Formula	System	Method	Nearest-neighbor Ti-Rh distance (shortest) [Å]	Ti solute Bader net charge [e]	Δδn (normal expansion, relative to clean GB) [Å]
Ti at the Σ3 (111)[1-10] symmetric tilt grain boundary (coherent twin) in fcc Rh	substituting for Rh, 1.33 solute atoms per nm²	r2SCAN meta-GGA	2.66	1.55	0.01